First-principles data

With LAK + Boltzmann transport with a constant mean free path, we obtain for L10 TiGa [P4/mmm, No. 123] (r²SCAN geometry) (remark: the same calculation in r2SCAN missed its lab check) an apparent carrier density from the size of the mean Hall coefficient at 295 K of 24.9 ×10²² cm⁻³ and a Hall mobility at 295 K per nm of mean free path of 0.252 cm²/(V s). With r2SCAN + Boltzmann transport with a constant mean free path, we obtain for HfRh [Pm-3m] (r2SCAN structure) (remark: this method missed its lab check; the lattice has imaginary phonons at 295 K in one or more functionals) an apparent carrier density from the size of the mean Hall coefficient at 295 K of 7.63 ×10²² cm⁻³ and a Hall mobility at 295 K per nm of mean free path of 1.32 cm²/(V s). Calculations on HfCuSiAs [P4/nmm, No. 129] (r²SCAN geometry) with PBEsol + Boltzmann transport with a constant mean free path (remark: the same calculation in r2SCAN missed its lab check; so anisotropic that a polycrystal's value can lie far from the mean) yield an apparent carrier density from the size of the mean Hall coefficient at 295 K of 0.945 ×10²² cm⁻³ and a Hall mobility at 295 K per nm of mean free path of 2.31 cm²/(V s). With r2SCAN + Boltzmann transport with a constant mean free path, we obtain for LuNiPb [P-62m] (r2SCAN structure) (remark: this method missed its lab check; so anisotropic that a polycrystal's value can lie far from the mean) an apparent carrier density from the size of the mean Hall coefficient at 295 K of 0.513 ×10²² cm⁻³ and a Hall mobility at 295 K per nm of mean free path of 5.30 cm²/(V s). With r2SCAN + Boltzmann transport with a constant mean free path, we obtain for Zr$_{2}$Zn [I4/mmm, No. 139] (r²SCAN geometry) (remark: this method missed its lab check; the lattice has imaginary phonons at 295 K in one or more functionals) an apparent carrier density from the size of the mean Hall coefficient at 295 K of 4.11 ×10²² cm⁻³ and a Hall mobility at 295 K per nm of mean free path of 1.28 cm²/(V s). With LAK + Boltzmann transport with a constant mean free path, we obtain for hcp Zr (r²SCAN geometry) (remark: the same calculation in r2SCAN missed its lab check) an apparent carrier density from the size of the mean Hall coefficient at 295 K of 4.04 ×10²² cm⁻³ and a Hall mobility at 295 K per nm of mean free path of 1.03 cm²/(V s). Calculations on tetragonal Ni$_{3}$P (r²SCAN geometry) with LAK + Boltzmann transport with a constant mean free path (remark: the same calculation in r2SCAN missed its lab check; so anisotropic that a polycrystal's value can lie far from the mean) yield an apparent carrier density from the size of the mean Hall coefficient at 295 K of 5.75 ×10²² cm⁻³ and a Hall mobility at 295 K per nm of mean free path of 0.663 cm²/(V s). Calculations on Ir2ZnB2 [I4/mmm, no. 139] (crystal structure from r2SCAN) with HSE06 + Boltzmann transport with a constant mean free path (remark: the same calculation in r2SCAN missed its lab check; so anisotropic that a polycrystal's value can lie far from the mean) yield an apparent carrier density from the size of the mean Hall coefficient at 295 K of 0.214 ×10²² cm⁻³ and a Hall mobility at 295 K per nm of mean free path of 6.59 cm²/(V s).